| compound | space group | case | functional | remark | result |
|---|---|---|---|---|---|
| InAl<sub>3</sub>P<sub>4</sub> | P-43m, No. 215 | Ag interstitial defect (Ag<sub>i</sub>), atomically ordered alloy | HSE06 + a hydrogenic model with r2SCAN's band mass | a lower state may be missing; less sure for a partly filled d or f shell; the host's gap may be too narrow; this method missed its lab check | transition level above valence band (+1/0) 2.32 eV; transition level below conduction band (+1/0) 0.08 eV |
| interstitial O in amorphous Ga-Zn-O with an Ga/Zn atomic ratio of 1/2 | - | site stable as a peroxide at charge 0, O coordinated by Ga (1.94 Å) and Ga (1.94 Å), its partner O by Zn (2.05 Å) and Zn (2.06 Å) | r2SCAN | a learned potential made the glass; not checked against measurements, and a related check on crystals missed; one site in one model; a lower form exists; includes a lasting rearrangement of the glass | transition level above valence band (0/-2) 0.26 eV |
| Rh_i in amorphous AlN | - | mean over the most stable site of each cell | PBEsol on r2SCAN geometries | not checked against measurements; a learned potential made the glass; charge or spin leaves the guest in some cells; inside a band | transition level above valence band (+2/+1) -0.15 eV |
| α-aluminum oxide | R-3c, No. 167 | Cu interstitial defect (Cu<sub>i</sub>), total spin moment of 1 μB in the 0 charge state and 0 μB in the -1 charge state, with a metastable structure in the -1 charge state | HSE06 | one charge is never the lowest (negative U) | transition level above valence band (0/-1) 7.32 eV; transition level below conduction band (0/-1) 0.79 eV |
| PZT 50/50 | R3m, No. 160 | Zr-site Pt (Pt<sub>Zr</sub>) | r2SCAN with HSE06 band edges + a polaron self-interaction correction | spin-orbit coupling matters here, and is left out; less sure for a partly filled d or f shell; may be too deep; a charge may not be stable; the host's gap is unsure | transition level above valence band (+1/0) 0.71 eV; transition level below conduction band (+1/0) 3.17 eV |
| wurtzite AlN | P63mc | Cl on N's site, net spin 0 μB at charge 0 and 1 μB at charge -1 | r2SCAN | this method missed its lab check | transition level above valence band (0/-1) 4.70 eV; transition level below conduction band (0/-1) 0.20 eV |
| 4H-silicon carbide | - | Si-site Mg neighboring Si-site vanadium, ground-state configuration in each charge state | DD-r2SCAN | its two charges lie on unlike sites or axes; not checked against measurements | transition level above valence band (-1/-2) 2.17 eV; pressure coefficient of the transition level's height above the valence band (-1/-2) 15 meV/GPa; pressure coefficient of the transition level's depth below the conduction band (-1/-2) -12 meV/GPa |
| YAG (yttrium aluminum garnet) | Ia-3d, No. 230 | Al-site Cr (Cr<sub>Al</sub>), Wyckoff 16a site, 6-fold coordinated by O, mean neighbour distance 1.92 Å | G0W0 from r2SCAN + r2SCAN relaxation energies | less sure for a partly filled d or f shell; a charge may not be stable; an unsure finite-size correction; the carriers may be the host's own; the host's gap may be too narrow; a doubtful quasiparticle; not converged with the cell's size; not checked against measurements | transition level above valence band (+3/+2) 0.30 eV |
| orthorhombic tantalum(V) nitride | - | N-site P (P<sub>N</sub>), 8f Wyckoff site, 4 Ta neighbours, mean distance 2.12 Å | r2SCAN with HSE06 band edges | - | transition level above valence band (+4/+2) 1.74 eV; transition level below conduction band (+4/+2) 0.53 eV |
| CuAu-I ordered InGaAs<sub>2</sub> | - | S-vacancy pair (S<sub>As</sub>–V<sub>Ga</sub>), atomically ordered alloy, global-minimum geometry for each charge state q | r2SCAN | not checked against measurements | transition level above valence band (-1/-2) 0.21 eV; pressure coefficient of the transition level's height above the valence band (-1/-2) -2 meV/GPa; pressure coefficient of the transition level's depth below the conduction band (-1/-2) 98 meV/GPa |
| Si2N2O | Cmc21 | vanadium (V, which isn't a vacancy) on Si's site, net spin 0 μB at charge +1 and 1 μB at charge 0 | DD-r2SCAN | - | transition level above valence band (+1/0) 2.07 eV; transition level below conduction band (+1/0) 5.97 eV |
| MgZn<sub>3</sub>Se<sub>4</sub> | P-43m, No. 215 | Zn-site As (As<sub>Zn</sub>), atomically ordered alloy | DD-RSH-CAM | - | transition level above valence band (+2/+1) 0.65 eV; transition level below conduction band (+2/+1) 2.72 eV; transition level above valence band (+1/0) 2.14 eV; transition level below conduction band (+1/0) 1.23 eV; transition level above valence band (0/-1) 2.75 eV; transition level below conduction band (0/-1) 0.63 eV |
| Al_Mo with an adjacent S vacancy in freestanding single-layer 2H-MoS<sub>2</sub> | - | - | rev-vdW-DF2 | such values missed their lab check | transition level above valence band (+1/0) 0.00 eV; transition level below conduction band (+1/0) 1.72 eV; transition level relative to the vacuum level (+1/0) -6.16 eV; transition level above valence band (0/-1) 0.92 eV; transition level below conduction band (0/-1) 0.81 eV; transition level relative to the vacuum level (0/-1) -5.24 eV |
| InAl<sub>3</sub>As<sub>4</sub> | P-43m, No. 215 | In-site Ni (Ni<sub>In</sub>), atomically ordered alloy | DD-RSH-CAM | may be too deep; less sure for a partly filled d or f shell; this method missed its lab check | transition level above valence band (0/-1) 0.22 eV; transition level below conduction band (0/-1) 2.03 eV |
| interstitial metal impurity, Ir, in hydrogenated amorphous Si with 10 at.% H | - | mean over the most stable site of each cell | DD-PBE0 on r2SCAN geometries | not checked against measurements; a learned potential made the glass; an electronic state is unsure | transition level above valence band (+1/0) 0.51 eV; transition level above valence band (0/-1) 0.78 eV |
| rhombohedral LAO | R-3c, No. 167 | F-Mg pair (F<sub>O</sub>–Mg<sub>Al</sub>), ground-state configuration in each charge state | HSEsol | not checked against measurements | transition level above valence band (+2/+1) 0.05 eV |
| diamond cubic Si | Fd-3m | Te on Si's site next to interstitial C, net spin 0 μB at charge +2 and 1 μB at charge +1 | HSE06 | - | transition level above valence band (+2/+1) 0.36 eV; transition level below conduction band (+2/+1) 0.78 eV |
| zinc-blende GaAs | F-43m | interstitial Rh, in its lowest form at each charge | r2SCAN | - | transition level above valence band (+1/0) 0.59 eV; pressure coefficient of the transition level's height above the valence band (+1/0) -2 meV/GPa; pressure coefficient of the transition level's depth below the conduction band (+1/0) 113 meV/GPa |
| monoclinic ZrO2 | P21/c | Pt on Zr's site, net spin 1 μB at charge -3 and 0 μB at charge -4, in a metastable form at charge -4 | DD-r2SCAN | one charge is never the lowest (negative U); it has rearranged away from the named sites | transition level above valence band (-3/-4) 5.04 eV; transition level below conduction band (-3/-4) 0.97 eV |
| an adatom of Co on free-standing monolayer 1T-HfS2 | - | - | dielectric-dependent range-separated hybrid r2SCAN | a shallow level, mostly set by the cell's size; depends on the cell's size; such values missed their lab check | transition level above valence band (+1/0) 2.34 eV; transition level below conduction band (+1/0) 0.71 eV; transition level relative to the vacuum level (+1/0) -5.15 eV |
| MgZnO<sub>2</sub> | Pmc2<sub>1</sub>, No. 26 | Mg-site Ir (Ir<sub>Mg</sub>), atomically ordered alloy | HSE06 | spin-orbit coupling matters here, and is left out; less sure for a partly filled d or f shell; a charge may not be stable; the host's gap may be too narrow | transition level above valence band (0/-1) 3.78 eV; transition level below conduction band (0/-1) 0.09 eV |
| hafnium orthosilicate | I4<sub>1</sub>/amd, No. 141 | Ti-vacancy pair (Ti<sub>Hf</sub>–V<sub>O</sub>), ground-state configuration in each charge state | HSE06 | its two charges lie on unlike sites or axes; not checked against measurements | transition level above valence band (+2/+1) 2.94 eV; pressure coefficient of the transition level's height above the valence band (+2/+1) 19 meV/GPa; pressure coefficient of the transition level's depth below the conduction band (+2/+1) 5 meV/GPa |
| zinc-blende GaP | F-43m | Rh on Ga's site, net spin 1 μB at charge +1 and 0 μB at charge 0 | HSE06 | the spin is unsure | transition level above valence band (+1/0) 0.49 eV; transition level below conduction band (+1/0) 1.77 eV |
| cubic BAs | No. 216 | substitutional Br on the As site | DD-RSH-CAM | - | transition level above valence band (+2/+1) 0.62 eV; transition level below conduction band (+2/+1) 1.18 eV |